Computed values

monoclinic Ni$_{5}$Ge in C2/m by PBEsol → heat of formation -0.2 eV/atom
MgC2 in P42/mnm, Au substituting for Mg, 1 in 16 by r2SCAN (remark: doubtful) → calculated largest energy gap near the Fermi level 1.139 eV
tetragonal MgSc$_{2}$Hf (110) surface in P4/mmm, t$_{film}$ = 9.0 Å by MGGAC → N(E) within ~0.2 eV of E$_{F}$ 0.856 states/eV per atom
monoclinic Ge$_{2}$PtS$_{2}$Te$_{2}$ in C2/m by rVV10 → bulk modulus K 39 GPa
tetragonal FeRhCu$_{2}$ in I-4m2 by PBEsol → C12 162.8 GPa, C13 172.2 GPa, C33 267.2 GPa, C44 105.1 GPa, largest local magnetic moment (spin contribution) 2.908 μ_B, Poisson's ratio (Voigt–Reuss–Hill average) 0.334
MgLa2ZrO6 in P21/c, (010) surface, 8.6 Å film by HSE06 → average distance from each atom to its closest neighbor 2.097 angstrom, separation of the film's two opposite outermost atomic planes 7.614 angstrom, minimum atomic pair distance r$_{min}$ 1.962 angstrom
monoclinic Pd$_{2}$Au$_{3}$Sn$_{2}$ (110) surface in C2/m, t$_{film}$ = 9.8 Å by PET-OMat-S (machine-learned potential) → surface energy 0.6 J m⁻²
Nb7Rh6 in R-3m by SevenNet-0 (machine-learned potential) → volume 16 Å³/atom
orthorhombic LaIrAl$_{2}$ (001) surface in Cmcm, t$_{film}$ = 14.6 Å by r2SCAN → surface energy 1.4 J m⁻²
rhombohedral La$_{2}$PTe (11-20) surface in R3m, t$_{film}$ = 17.0 Å by PET-OMat-S (machine-learned potential) → surface energy 0.8 J m⁻²
Ga3AlN3P in Pm, Zn substituting for Ga (site 1 of 3), 1 in 12 by r2SCAN → calculated energy gap between occupied and unoccupied states 0.000 eV
monoclinic In$_{3}$PAs$_{2}$ in P2$_{1}$, neutral indium-site vacancy (V$_\text{In}$) (site 2 of 3), supercell size: 24 atoms, reference: pure elements by PBEsol → formation energy 3.6 eV
ScZrN2 in R-3m, As substituting for N, 1 in 14 by LDA → N(E) within ~0.4 eV of E$_{F}$ 0.251 states/eV per atom
orthorhombic ZrNb$_{2}$Mo$_{2}$ (001) surface in Cmcm, t$_{film}$ = 4.7 Å by HSE06 → N(E) within ~0.2 eV of E$_{F}$ 0.866 states/eV per atom
tetragonal Sr$_{2}$Ni$_{4}$SnSb$_{3}$ in P-4m2 by PBEsol → N(E) within ~0.4 eV of E$_{F}$ 0.586 states/eV per atom
monoclinic TlGe$_{3}$SbTe$_{5}$ in Cm, neutral antisite antimony on the tellurium sublattice (Sb$_\text{Te}$) (site 1 of 5), supercell size: 30 atoms, reference: pure elements by LDA (remark: doubtful: it includes the strain energy of another functional's geometry) → formation energy 0.9 eV
tetragonal Hf$_{2}$Ge in I4/mcm, titanium incorporated on the hafnium sublattice (Ti$_\text{Hf}$), 1/16 substitution by vdW-DF2 → N(E) within ~0.4 eV of E$_{F}$ 0.470 states/eV per atom
tetragonal TiRuIrSn in I-4m2, bismuth incorporated on the tin sublattice (Bi$_\text{Sn}$), 1/8 substitution by vdW-DF2 → N(E) within ~0.4 eV of E$_{F}$ 0.389 states/eV per atom
rhombohedral ordered Ga$_{0.6}$Al$_{0.4}$P$_{0.8}$Sb$_{0.2}$ (11-20) surface in R3m, t$_{film}$ = 7.9 Å by HISS → electron affinity 4.0 eV
V2CrRh5 in Amm2 by SevenNet-l3i5 (machine-learned potential) (remark: not the ground state) → largest normal-mode wavenumber at the simulation cell's Brillouin-zone center 244.5 1/cm, alloy formation enthalpy from the Amm2 parent compounds Cr$_{3}$Rh$_{5}$ and V$_{3}$Rh$_{5}$ -9.039 meV/atom
tetragonal MnCo$_{5}$Ga$_{2}$ (100) surface in I4/mmm, t$_{film}$ = 6.0 Å by HSE06 (remark: doubtful) → work function Φ 4.4 eV
rhombohedral ordered Hg$_{0.4}$Zn$_{0.6}$Se$_{0.4}$Te$_{0.6}$ in R3m by Stillinger-Weber (force field) → bulk modulus K 53 GPa
MgTiF6 in Fm-3m, Ca substituting for Mg, 1 in 8 by r2SCAN → energy of substitution -1.0 eV
orthorhombic Mo$_{2}$Ir$_{3}$Co$_{3}$ in Amm2 by r2SCAN → volume 13 Å³/atom